compound; symmetry; case; method; remark; result; experiment
MoBr3(ads) → MoBr2(ads) + Br(ads) on the Mo(111) surface; -; -; RPBE//rev-vdW-DF2; the saddle is mainly another motion than the bond's breaking; activation barrier relative to the adsorbed reactant 0.04 eV; -
amorphous In-Ga-Zn oxide (In:Ga:Zn = 1:2:1); -; "H atom (neighbours In at 1.77 Å (which has 4 O), Ga at 1.95 Å (4 O); nearest O at 2.37 and 2.55 Å) at an O vacancy holding two H (charge 0; as two H on metals; the missing O was bonded to 3 In; nearest metals In at 2.1 Å, In at 2.1 Å, In at 2.1 Å, Ga at 3.2 Å and Zn at 3.7 Å)"; r2SCAN; "such values missed their lab check, which had only other elements; a learned potential made the glass"; "²H NMR quadrupolar coupling parameter C_Q 0.049 MHz; quadrupolar asymmetry 0.49"; -
TiN (100), bare; -; "reaction [C5H9O2]* + MoO2Cl2 → Cl* + [C5H9O2]MoO2Cl* at a full inhibitor layer of pivalic acid (bound by tBuCOOH → C5H9O2* + ½ H2; 3.9 per nm²), at a gas pressure of 10 Pa, in a 1.78 nm² simulation cell"; transition-state theory on rev-vdW-DF2//r2SCAN+rVV10; "not checked against measurements; from a constrained structure, not a true saddle; its electronic state is in doubt; the adsorbed precursor is ionized, so this holds only at about one per cell; the final products' energy is unknown; the reference layer relaxed to a lower form; with estimated vibrations"; "log10(r_net / s⁻¹) per site at 250 °C, competing reactions neglected -33.1; log10(r_net / s⁻¹) per site at 400 °C, competing reactions neglected -26.1; log10(r_net / s⁻¹) per site at 550 °C, competing reactions neglected -21.7"; -
a-InGaZnO4 at a low density of 5.53 g/cm³; -; "O atom (bonded to 1 Ga and 3 Zn; 2.66 Å from the defect) at an O vacancy (charge +2; the missing O was bonded to 2 Ga and 3 Zn; nearest metals Zn at 2.1 Å, Ga at 2.2 Å, Zn at 2.4 Å, Zn at 2.4 Å and Ga at 2.8 Å)"; HSE06 on r2SCAN geometries; "such values missed their lab check; a learned potential made the glass; includes a lasting rearrangement of the glass"; C_Q (e²qQ/h) of ¹⁷O -2.72 MHz; -
lone lithium atom on a free-standing one-layer 1T-PtS2 membrane with one missing S atom in the top face; -; as adsorbed, bottom-side approach; r2SCAN+rVV10; -; "QB(Li) 0.91 e; Hirshfeld moment on Li 0.00 μB; total magnetization 1 μB; nearest-neighbor Li–S distance 2.44 Å; nearest-neighbor Li–Pt distance 2.62 Å"; -
hydroxylated wz-ZnO(0001) with a bridging OH density of 5.6 nm⁻², after 5.5 nm⁻² of the OH were replaced by F; -; 1.08 nm² slab cell; r2SCAN+rVV10; the polar slab has an unscreened field; "E_VBM − E_vac of the slab -6.82 eV; LUMO level of the slab relative to vacuum -5.18 eV"; -
decomposition of the WI adsorbate to W and I adatoms on silicon-terminated tetragonal WSi2(112); -; -; RPBE//rev-vdW-DF2; this method puts whole depositions too far uphill; ΔEr (each adsorbed species calculated separately) 1.04 eV; -
baddeleyite (zirconium oxide); -; lattice parameters a < b < c; PBEsol (partly with r2SCAN force constants) + Boltzmann transport (3- and 4-phonon and isotope scattering); "not checked against measurements; the host's anharmonic force constants fit less well than usual"; "κL along a at 300 K 10.4 W m⁻¹ K⁻¹; lattice thermal conductivity along the b axis at 300 K 12.4 W m⁻¹ K⁻¹; lattice thermal conductivity perpendicular to the ab plane at 300 K 9.30 W m⁻¹ K⁻¹"; thermal conductivity 7.1 W/(m K) (monoclinic, ceramic, 298 K, undoped)
GaAs:C (F-43m, N_C = 6.9×10²⁰ cm⁻³, 3.12% of Ga sites); -; neutral dopants in a periodic supercell, undoped r2SCAN lattice parameters, without SOC; TASK on r2SCAN geometries; not checked against measurements; height of the L valley above the bottom of the conduction band in the pure host 0.337 eV; -
monolayer of MoS2 atop a polar Al2Se3 monolayer isostructural with α-In2Se3; -; 2×2 on √3×√3 cells, rotated by 30°, the polar layer strained to fit, as the polar layer's dipole switches from away from MoS2 to toward it; HSE06 on r2SCAN+rVV10 geometries; not checked against measurements; average ESP shift at MoS2 sites relative to polar-layer sites 1.995 V; -
antiparallel bilayer of SnS2 on GaS midway between AbbA BaC and AbbA CbA stacking; -; site order bottom to top, uppercase = anion, coherently strained layers; optB86b-vdW; "not checked against measurements; sensitive to the choice of valence shells"; "ΔE_stack w.r.t. AbbA BaC 13.65 meV per unit cell; vdW gap d_vdW (atomic plane to atomic plane) 3.170 Å"; -
Mn at the (11-21)[1-100] symmetric tilt grain boundary in hcp Ru; -; substituting for Ru, 2.39 solute atoms per nm²; r2SCAN; -; "nearest-neighbor Mn-Ru distance (shortest) 2.53 Å; net Bader charge of the Mn solute atom 0.72 e; dilation normal to the GB plane relative to the clean GB -0.02 Å; m_Mn, magnetic moment of the Mn solute 3.24 μB"; -
gaseous RuS2; -; name: ruthenium disulfide; r2SCAN-D4//ωB97X-D3(BJ); "not checked against measurements; a ground state's spin is unsure"; "adiabatic IE with rearrangement upon ionization 8.24 eV; electron affinity (vertical) 2.36 eV; EA_ad 2.57 eV; negative-ion vertical detachment energy 2.70 eV"; -
Li2Ga; Cmcm; r2SCAN structure, axes c < a < b; HSE06; -; "specific Sharvin conductance, (001) plane 0.555 ×10¹⁵ S/m²; specific Sharvin conductance, (100) plane 0.453 ×10¹⁵ S/m²; specific Sharvin conductance, (010) plane 0.347 ×10¹⁵ S/m²; specific Sharvin conductance, (110) plane 0.446 ×10¹⁵ S/m²; specific Sharvin conductance, (101) plane 0.493 ×10¹⁵ S/m²; specific Sharvin conductance, (011) plane 0.562 ×10¹⁵ S/m²"; -
antipolar o-ZrO2 (Pbca) with 6.25% Al cation substitution compensated by 1.56% vacancies on the O sublattice; -; epitaxially strained to the (111) plane of the polar phase at +1% biaxial strain, in its own lowest-energy orientation, single Zr30Al2O63 SQS; PBEsol; not checked against measurements; ΔE vs. polar Pca21 film 20.3 meV per formula unit; -
the gas-phase reaction AsCl2I → AsCl2 + I; -; -; ωB97M-V//PBE0-D3(BJ); -; "enthalpy of bond dissociation at 298 K 171.7 kJ/mol; ΔrG (298 K, 1 bar) 134 kJ/mol; ΔrG (500 K, 1 bar) 108 kJ/mol; ΔrG (700 K, 1 bar) 83 kJ/mol"; -
gas-phase reaction TeHI → TeH + I; -; -; a collision-limit estimate on PBE0-D3(BJ); "not checked against measurements; spin-orbit coupling is treated only roughly"; "log10 of an upper bound on the high-pressure rate constant in s⁻¹ at 200 °C -2.9; log10 of an upper bound on the high-pressure rate constant in s⁻¹ at 300 °C 0.2; log10 of an upper bound on the high-pressure rate constant in s⁻¹ at 400 °C 2.4"; -
an isolated pair of neutral Si and Ir atoms; -; lowest electronic state found, the interaction energy over the bare nuclei's repulsion; scalar-relativistic r2SCAN; "not checked against measurements; lacks spin-orbit coupling, which matters here"; "screening function of the repulsive pair potential at 0.9 Å 0.0109; screening function of the repulsive pair potential at 1 Å 0.00752; screening function of the repulsive pair potential at 1.1 Å 0.00503; screening function of the repulsive pair potential at 1.2 Å 0.00330; screening function of the repulsive pair potential at 1.3 Å 0.00209; screening function of the repulsive pair potential at 1.4 Å 0.00122"; -
SiOCH model surface of methylated a-SiO2 (2.8 Si-CH3/nm², 1.4 OH/nm²); -; reaction O-H* + SiH2I2 → O-SiHI2* + H2, at a gas pressure of 10 Pa, in a 1.45 nm² simulation cell; transition-state theory on ωB97M-V//r2SCAN+rVV10; "r2SCAN+rVV10 missed its lab check on sticking probabilities; one patch of a glass that a learned potential made; the slab may have a lower form; with estimated vibrations"; decadic logarithm of the rate coefficient in s⁻¹ for reaction out of the adsorbed state at 250 °C -3.9; -
cobalt disilicide (CoSi2); Fm-3m, cubic; fluorite structure, [100] tension superimposed on a constant hydrostatic tension of 2 GPa, other stress components relaxed, stress and strain relative to the hydrostatic state; PBEsol; "not checked against measurements; in r2SCAN an instability sets in before the peak"; "theoretical tensile strength, taken at the first true-stress peak 39.1 GPa; engineering strain corresponding to the ideal tensile strength 55 %"; -
amorphous oxide of In and Ga in the atomic ratio 3:1; -; "O atom (bonded to 2 In and 1 Ga; 3.44 Å from the defect) (the lower in coupling of 2 such) at an O vacancy (charge 0; the missing O was bonded to 1 In and 2 Ga; nearest metals Ga at 2.0 Å, In at 2.0 Å, Ga at 2.7 Å, Ga at 3.2 Å and In at 3.5 Å)"; LAK on r2SCAN geometries; "such values missed their lab check; a learned potential made the glass"; C_Q (e²qQ/h) of ¹⁷O 3.83 MHz; -
second transition state in the aqueous cleavage of the Si-O bond of Si(CH3)(OH)2-OH (a cluster model of a low-k organosilicate) by HF2⁻; -; "3 further explicit waters, etchant at 1 mol/L, associative path; at this point: 2 H transfers"; B3LYP-D4/C-PCM; -; "Si–O(leaving group) distance 1.701 Å; absolute value of the imaginary frequency 562 cm⁻¹"; -
hydroxylated m-HfO2(-111) slab with 2.3 singly coordinated and 2.3 bridge-bonded OH groups per nm² of surface; -; "surface Hf atom (bonded to 6 O, and to C of the adsorbate; 1.6 Å below the adsorbate-free surface's top heavy atom) beside intact adsorbed RuCp2, at a coverage of 0.76/nm²"; r2SCAN ΔSCF on r2SCAN+rVV10 geometries; "its lab check passed, but had no case like this; its calibration, in a metal, may not carry over; less sure, as electrons probably drifted into a level that the hole pulls down; less sure for a transition metal in a compound"; Hf 4f7/2 core ionization energy (relative to the vacuum level of the surface with no adsorbate, calibrated using one experimental peak) 21.54 eV; -
C2H4 adsorbed on Ni-terminated δ-Ni2Si(100) (axes b < a < c); -; -; detailed balance with unit sticking on RPBE//rev-vdW-DF2; the same calculation in rev-vdW-DF2 missed its lab check on binding energies; "log10 of the rate constant for desorption in s⁻¹ at 200 °C 8.3; log10 of the rate constant for desorption in s⁻¹ at 300 °C 9.6; log10 of the rate constant for desorption in s⁻¹ at 400 °C 10.5"; -
antipolar o-Hf0.5Zr0.5O2 (Pbca) with 6.25% Ga cation substitution compensated by 1.56% vacancies on the O sublattice; -; epitaxially strained to the (001) plane of the polar phase at 0% biaxial strain, in its own lowest-energy orientation, single Hf15Zr15Ga2O63 SQS; PBEsol; not checked against measurements; ΔE vs. polar Pca21 film -1.0 meV per formula unit; -
silicon (Si); -; pair made of an interstitial C atom and a substitutional In dopant, charge 0, spin 1/2, about Cs symmetry, nucleus: Si with 1 C at 1.80 Å, 3 Si at 2.33 to 2.48 Å and 1 In at 3.02 Å, 1.8 Å from the atom with the most spin; r2SCAN on HSE06 geometries; "sensitive to the k-mesh; rough, as it's sensitive to the k-mesh; the isotropic part lacks core polarization"; "²⁹Si isotropic hyperfine coupling constant 29.0 MHz; anisotropic HF interaction constant b for ²⁹Si (defined by A∥ = a + 2b) -1.25 MHz"; -
gas-phase ion-pair formation e⁻ + GeCl3(NEtMe) → GeCl2(NEtMe)⁺ + Cl⁻ + e⁻; -; -; PBE0-D3(BJ)//ωB97X-D3(BJ); not checked against measurements; reaction threshold energy from thermochemistry at 0 K 7.50 eV; -
beta-zirconium monosilicide; Cmcm, orthorhombic; (110) single crystal, in-plane transport perpendicular to [001], fully diffuse surface scattering (p = 0); r2SCAN + a Boltzmann size-effect model; "not checked against measurements; its bulk resistivity comes from a calculation that missed its lab check"; "thin-film resistivity at 295 K and 5 nm thickness 35.8 μΩ-cm; thin-film resistivity at 295 K and 10 nm thickness 25.4 μΩ-cm; thin-film resistivity at 295 K and 20 nm thickness 19.7 μΩ-cm"; -
[Hf(C2O4)(OH)2(H2O)3] = [Hf(C2O4)(OH)3(H2O)]⁻ + H2O + H⁺ in water; -; ligand, in any protonation state: oxalate; r2SCAN-D4/SMD//B3LYP-D4 with no outer waters and a literature proton hydration energy; "the same calculation in ωB97M-V/SMD missed its lab check; the method's mean absolute error on like measurements is 4.0 log units"; acidity constant pK_a at 25 °C 2.6; -
gas-phase reaction Zr(NCO)(NMe2)3 → Zr(NMe2)3 + NCO; -; -; a collision-limit estimate on PBE0-D3(BJ); not checked against measurements; "log10 of an upper bound on the high-pressure rate constant in s⁻¹ at 200 °C -38.6; log10 of an upper bound on the high-pressure rate constant in s⁻¹ at 300 °C -28.6; log10 of an upper bound on the high-pressure rate constant in s⁻¹ at 400 °C -21.6"; -
splitting of Ir(CH2CHCH2)(CO)* into co-products Ir(CO)* and CH2CHCH2* on the (211) face of iridium; -; -; optB88-vdW//rev-vdW-DF2; the same calculation in rev-vdW-DF2 missed its lab check; activation barrier relative to the adsorbed reactant 0.14 eV; -
gas-phase reaction S(NEtMe)2 → S(NHMe)(NEtMe) + C2H4; -; -; transition-state theory on PBE0-D3(BJ); not checked against measurements; "log10 of the first-order rate coefficient at the high-pressure limit, in s⁻¹, at 200 °C -17.7; log10 of the first-order rate coefficient at the high-pressure limit, in s⁻¹, at 300 °C -12.3; log10 of the first-order rate coefficient at the high-pressure limit, in s⁻¹, at 400 °C -8.5"; -